{"compound": "intermetallic AgCu₉(010) surface", "space_group": "C2/m", "system": "t_film = 3.6 Å", "method": "r2SCAN", "density of states within about 0.2 eV of the Fermi level [states/eV per atom]": 0.394}
{"compound": "CoAg", "space_group": "P3m1", "system": "(11-20) surface, 8.1 Å film", "method": "rev-vdW-DF2", "density of states within about 0.2 eV of the Fermi level [states/eV per atom]": 0.825, "spin polarisation near the Fermi level [%]": -50.31, "largest spin moment on one atom [μB]": 1.830}
{"compound": "copper silicide (Cu₃Si)", "system": "(0001) slab, approximately 8 Å thick, with Au on the outermost Cu sites", "method": "PBEsol", "density of states within about 0.2 eV of the Fermi level [states/eV per atom]": 0.332}
{"compound": "La2Pt6Zn", "space_group": "P-3m1", "method": "PBEsol", "density of states within about 0.2 eV of the Fermi level [states/eV per atom]": 0.359}
{"compound": "TaH2", "system": "(111) film, about 10 Å thick", "method": "r2SCAN", "remark": "doubtful: the average over energy may be far from the value at the Fermi level itself, and can even change the other way", "density of states within about 0.2 eV of the Fermi level [states/eV per atom]": 0.443}
{"compound": "La3Zn2Al", "space_group": "P4/mmm", "system": "(110) surface, 10.4 Å film", "method": "r2SCAN+SOC", "density of states within about 0.2 eV of the Fermi level [states/eV per atom]": 0.851}
{"compound": "Ru2Co5", "system": "(0001) film, about 14 Å thick ({111} on the underlying cubic axes), with Cu for the outermost Ru", "method": "PBEsol", "density of states within about 0.2 eV of the Fermi level [states/eV per atom]": 0.995, "spin polarisation near the Fermi level [%]": -66.96, "largest spin moment on one atom [μB]": 1.737}
{"compound": "intermetallic MgSc₃Au₂(110) surface", "space_group": "P4/mmm", "system": "t_film = 9.7 Å", "method": "r2SCAN+SOC", "density of states within about 0.2 eV of the Fermi level [states/eV per atom]": 0.883}
{"compound": "intermetallic Ca₄PtAu", "system": "(001) slab, ~11 Å thick, indexed on the ordered crystal's axes, outermost Ca replaced by Sr", "method": "HSE06", "density of states within about 0.2 eV of the Fermi level [states/eV per atom]": 0.520}
{"compound": "yttrium gallium telluride (Y₆GaTe₅)", "space_group": "C2/m", "system": "(010)-oriented surface, t_film = 12.8 Å", "method": "r2SCAN", "density of states within about 0.2 eV of the Fermi level [states/eV per atom]": 0.605}
{"compound": "ordered Hf₀.₅Ti₀.₅SeTe", "space_group": "Cm", "system": "2D form, 2L", "method": "LDA", "density of states within about 0.2 eV of the Fermi level [states/eV per atom]": 0.272}
{"compound": "intermetallic NbW₂Mo₄(110) surface", "space_group": "Fmmm", "system": "t_film = 3.9 Å", "method": "PBEsol", "density of states within about 0.2 eV of the Fermi level [states/eV per atom]": 1.061}